Simulation summary

C8H16Cu4I4S4 (P4/n); r2SCAN+rVV10 shifted to the HSE06 gap; refractive index at long wavelengths 2.02; electronic permittivity 4.10; refractive index at 589 nm 2.11; birefringence at long wavelengths 0.086; birefringence at 589 nm 0.106; Abbe number 14
C₁₂H₁₆N₂O₄S (C2, no. 5); r2SCAN+rVV10 shifted to the HSE06 gap; refractive index at long wavelengths 1.69; electronic permittivity 2.87; refractive index at 589 nm 1.72; birefringence at long wavelengths 0.216; birefringence at 589 nm 0.239; Abbe number 31